crystal & symmetry & method & computed direct band gap [eV] & computed electronic band gap E$_g$ with SOC included [eV] \\
\hline
triclinic SrI$_4$ & P$\bar{1}$ & HSE & 2.45 & 2.23 \\